First-principles data

Q: What does vdW-DF2 give for acetylacetone (enol) adsorbed on bare θ-TaN(0001), ending in Ta (non-dissociative adsorption, θ = 1.12 nm⁻²) (remark: the surface is metastable, as it has a lower form)?
A: The shortest bond from adsorbate O to surface Ta is 2.14 Å.